Computed values

Q: What does rev-vdW-DF2 give for an ordered monolayer of the carboxylic acid C8H8O2 (R-COOH → RCOO* + H*, R = benzyl, H* on a surface anion) on bare wurtzite ZnO(10$\bar{1}$0) (grafting density 3.98 molecules/nm², 2 per simulation cell)?
A: The avg. no. of bonds to substrate is 1.5 per molecule and the average O–Zn bond length (molecule–surface) is 1.97 angstrom.